DFT results

Crystal, Case, Theory, Remark, Magnesium-25 quadrupole coupling constant eQV_zz/h [MHz], Site spin magnetisation (Voronoi-cell integration) [electrons]
rock salt MgO, "Hᵢ-Al_Mg pair, charge +1, spin 1/2, about Cs symmetry, nucleus: Mg with 1 H at 1.87 Å and 6 O at 2.07 to 2.20 Å, 1.87 Å from the atom with the most spin, mean of 2 alike", PBEsol on HSE06 geometries, this charge is never the stable one, -1.76, 0.002